Q: What does DFT (LDA) give for Li2HfBr6 (P-31m)?
A: The bulk modulus B is 23 GPa.

Q: What does DFT (LDA) give for Sc2AlN3 (Cmcm)?
A: The calculated lowest direct band-gap energy E_dir is 0.493 eV.

Q: What does SevenNet-l3i5+D3(BJ) (machine-learned potential) give for stannite Cu2CdSiTe4 (I-42m) (under biaxial strain of +2% in the (110) plane)?
A: The wavenumber of the lowest-lying optical phonon at the Brillouin zone centre (negative if imaginary) is 41.23 1/cm.

Q: What does SevenNet-l3i5 (machine-learned potential) give for Ti3TaCN3 (P4/mmm) (remark: without LO-TO splitting)?
A: The highest-frequency Γ mode without LO–TO splitting is 599 1/cm.

Task: estimate the MGGAC result for ordered Mo0.75W0.25N (P-6m2) (uniaxial strain ε = -0.8% along [11-20]).
Answer: density of states within about 0.2 eV of the Fermi energy 0.505 states/eV per atom

Q: What does hybrid DFT (HSE06) give for ordered Ti0.5Zr0.5 (Pmma)?
A: The density of states within about 0.2 eV of the Fermi energy is 0.649 states/eV per atom.

Q: What does DFT (PBEsol) give for YRu2GaSi (I4mm)?
A: The average volume per atom is 16.9 Å^3/atom.

Q: What does DFT (r2SCAN) give for PtRh (P-6m2)?
A: The wavenumber of the lowest-lying optical phonon at the Brillouin zone centre (negative if imaginary) is 74.08 1/cm, the phonon-limited in-plane resistivity ρab at 300 K is 20.60 μΩ·cm, the ρc (phonon-limited, 300 K) is 18.73 μΩ·cm, the total EPC strength λ is 0.929 and the electronic mean free path ℓ at 300 K is 2.407 nm.

Task: estimate the DFT (PBEsol) result for Cd6Te5Se (Cm) (under biaxial strain of +0.75% in the (010) plane).
Answer: calculated lowest direct band-gap energy E_dir 0.406 eV

Q: What does hybrid DFT (HSE06) give for MgHgZn3S3Te2 (Cm)?
A: The calculated lowest direct band-gap energy E_dir is 1.523 eV.

Q: What does hybrid DFT (HSE06) give for TiSiC2 (Cm)?
A: The calculated lowest direct band-gap energy E_dir is 2.053 eV.

Q: What does PET-OMAD-S (machine-learned potential) give for ordered Sr0.5Ca0.5O (P4/mmm) (P = 4 GPa)?
A: The average volume per atom is 14.7 Å^3/atom.

Q: What does DFT (r2SCAN) give for TiMo3C2N2 (I4/mmm)?
A: The mass per unit volume is 7.983 g/cc, the mean NN distance is 2.146 Å, the a-axis length is 4.310 Å, the c lattice constant is 8.683 Å and the average distance from the Mo site to its 6 nearest neighbors is 2.165 Å.

Task: estimate the SevenNet-l3i5 (machine-learned potential) result for MnPtO4 (I41md) (remark: not the ground state).
Answer: wavenumber of the lowest-lying optical phonon at the Brillouin zone centre (negative if imaginary) 40.01 1/cm

Task: estimate the vdW-DF3-opt1 result for Cs3Au2I (Immm) (lattice parameters set to Cs3Au2Br values).
Answer: calculated lowest direct band-gap energy E_dir 2.579 eV

Q: What does hybrid DFT (HSE06) give for ordered Hf0.75Zr0.25Se2 (P-3m1)?
A: The calculated lowest direct band-gap energy E_dir is 1.844 eV.

Task: estimate the DFT (r2SCAN) result for Na2MgZnB2N4 (C222).
Answer: ε(0) 8.0

Q: What does DFT (PBEsol) give for BaS3 (Aea2) (under uniaxial strain of +2.4% in the [010] direction, other dimensions fixed)?
A: The energy difference ΔE with respect to the unstrained lattice is 2.567 meV/atom and the applied uniaxial stress (σ > 0 for tension) is 1.240 GPa.

Q: What does PET-MAD-S 1.6 (machine-learned potential) give for SrMgPt2Sn (I-4m2)?
A: The average volume per atom is 22.3 Å^3/atom.

Task: estimate the r2SCAN+SOC result for rhombohedral Sb (under biaxial strain of -3% in the (10-10) plane).
Answer: density of states within about 0.2 eV of the Fermi energy 0.080 states/eV per atom

Task: estimate the DFT (PBEsol) result for weberite-type La3TaO7 (uniaxial strain ε = -1% along [010]).
Answer: wavenumber of the lowest-lying optical phonon at the Brillouin zone centre (negative if imaginary) 22.41 1/cm, average ε∞ 4.932 and isotropically averaged refractive index n(λ → ∞) 2.221

Task: estimate the DFT (r2SCAN) result for Sr2HfZrO6 (Pm).
Answer: electron band mass 0.55 m_e

Task: estimate the DFT (r2SCAN) result for MgMn3SeTe3 (C2).
Answer: E_f -0.79 eV/atom

Task: estimate the GFN1-xTB (tight binding) result for In4P3Sb (R3m).
Answer: average volume per atom 28.2 Å^3/atom

Task: estimate the hybrid DFT (HSE06) result for Y2ZnNiB2N2 (P-4m2) (remark: doubtful: it includes the strain energy of another functional's geometry).
Answer: E_f -1.00 eV/atom

Task: estimate the rSCAN result for VGe2 (I4/mmm).
Answer: average volume per atom 14.4 Å^3/atom

Task: estimate the DFT (LDA) result for Na3MnH6 (R-3) (under biaxial strain of -3.6% in the (11-20) plane).
Answer: net spin moment 0.20 Bohr magnetons per atom

Task: estimate the MS-B86bl result for SnHf3CGe3 (P3m1) (on the lattice of SnPb3CGe3).
Answer: density of states within about 0.2 eV of the Fermi energy 0.277 states/eV per atom

Task: estimate the SOGGA11-X result for InGaAsP (P-4m2).
Answer: calculated band gap Eg 2.81 eV

Task: estimate the vdW-DF3-opt2 result for V2Pt3 (I4/mmm).
Answer: density of states within about 0.2 eV of the Fermi energy 0.696 states/eV per atom

Task: estimate the DFT (PBEsol) result for Fr2RbBiH2F4 (I4/mmm).
Answer: E_f -1.70 eV/atom

Task: estimate the DFT (r2SCAN) result for Y4Ga2O (I4/mmm).
Answer: E_f -1.34 eV/atom